clean (111) surface of copper, reaction [C4H9S]* + AlH3(NMe3) → H* + [C4H9S]AlH2(NMe3) (AlH3(NMe3) = trihydrido(trimethylamine)aluminium) at a full inhibitor layer of butanethiol (bound by BuSH → C4H9S* + ½ H2; 6.1 per nm²), less one molecule per cell,, 1.48 nm² supercell, gas pressure 10 Pa | transition-state theory on r2SCAN+rVV10 (remark: not checked against measurements; from a constrained structure, not a true saddle; the top may be a constrained point on the way into the layer; with estimated vibrations) | Arrhenius activation energy for reaction from the adsorbed state (250 °C): 0.32 eV | log10 of the forward prefactor in s⁻¹ at 250 °C, with the adsorbed state as the initial state: 12.1 | log10 k_fwd (k_fwd in s⁻¹, adsorbed reactant) at 250 °C: 9.0 | log10 of the rate constant of the reverse reaction in s⁻¹ at 250 °C: 1.1 | log10 of the reaction probability at 250 °C: -4.7